Calculated properties

bond-order (force field) predicts that Cd3Se2Te (space group P3m1) (-1.5% biaxial strain in the (0001) plane) has a lowest zone-center optical phonon frequency (negative if imaginary) of 25.25 cm-1.